Computed values

According to r²SCAN+rVV10, ZnH(OH) in P3m1 has a volumetric mass density of 3.50 g cm⁻³, a ΔE vs. competing phases of 91 meV/atom and a cohesive energy per atom of 3.04 eV per atom.

At the r²SCAN+rVV10 level, orthorhombic LiNbSeS in #62 shows a volumetric mass density of 5.23 g cm⁻³, a ΔE vs. competing phases of 7 meV/atom and a cohesive energy per atom of 4.93 eV per atom.

According to r2SCAN meta-GGA, monoclinic Li<sub>7</sub>Zn<sub>4</sub>InSi<sub>4</sub>S<sub>16</sub> in #3 has a volumetric mass density of 2.68 g cm⁻³, a ΔE vs. competing phases of 88 meV/atom and a cohesive energy per atom of 3.70 eV per atom.

Experimentally, Ag9In4 (P-43m) has a density of 9.9 g/cm³ (Al4Cu9 type). According to r2SCAN meta-GGA, γ-Ag<sub>9</sub>In<sub>4</sub> has a volumetric mass density of 9.71 g cm⁻³, a ΔE vs. competing phases of 0 meV/atom, a cohesive energy per atom of 2.78 eV per atom and a N(E<sub>F</sub>) of 0.16 per eV per atom.

According to r²SCAN+rVV10, half-Heusler NbRuSb has a volumetric mass density of 9.04 g cm⁻³, a ΔE vs. competing phases of -201 meV/atom and a cohesive energy per atom of 5.94 eV per atom.

At the r²SCAN+rVV10 level, cubic Bi<sub>2</sub>CdS<sub>4</sub> in #227 shows a volumetric mass density of 5.87 g cm⁻³, a ΔE vs. competing phases of 42 meV/atom and a cohesive energy per atom of 3.18 eV per atom.

According to r2SCAN meta-GGA, SrRu2Sn2 in I4/mmm has a volumetric mass density of 7.64 g cm⁻³, a cohesive energy per atom of 4.45 eV per atom and a N(E<sub>F</sub>) of 0.363 per eV per atom.

At the r2SCAN meta-GGA level, orthorhombic Hf<sub>2</sub>(CN<sub>2</sub>)N<sub>2</sub> in #71 shows a volumetric mass density of 6.86 g cm⁻³ and a cohesive energy per atom of 6.97 eV per atom.